Calculated properties

orthorhombic Np$_3$S$_5$ (neptunium sulfide) (space group Pnma) by DFT-r2SCAN -> electron mass (along b) 3.7 m_e, electron mass (along a) 22 m_e, electron mass (along c) 25 m_e